tetragonal HfTa4C5 in I4/m, S incorporated on the C sublattice (next to 2 Hf and 4 Ta), 1 in every 15 substituted / DFT-PBEsol / substitutional energy 1.1 eV